NbSe2, sheet, +0.75% biaxial strain in its plane by MACE-MPA-0 (machine-learned potential) (remark: without LO-TO splitting) -> top optical phonon 288 cm-1
CuPt-ordered In0.5Ga0.5As [R3m], (0001) biaxial strain, ε∥ = +1%, ε⊥ = 0 by PET-OMAD-S (machine-learned potential) (remark: without LO-TO splitting) -> top optical phonon 236 cm-1